Computed values

- O vacancy with added H and OH near the interface of SiO2 on Si(001) (model 2), z = 0.8 Å into Si, with z = 0 at interface 1: r2SCAN (remark: one site in one model; one charge is only metastable; a lower structure may be missing; the same calculation in HSE06 missed its lab check) (+2/0) charge transition level above the Si VBM -0.67 eV, (+1/0) charge transition level above the Si VBM -1.36 eV
- a Si vacancy with added 3 H near the interface of Si4O5N2 on Si(001), 1.0 Å into the Si from interface 1: r2SCAN (remark: one site in one model; one charge is only metastable; includes a wider rearrangement of the stack; its depth differs with its charge; the same calculation in HSE06 missed its lab check) (+3/+2) charge transition level above the Si VBM -1.50 eV